Calculated properties

- HfZrTi2N2 (P21), 2 + 2 superlattice: PBE atomic volume 14 Å^3/atom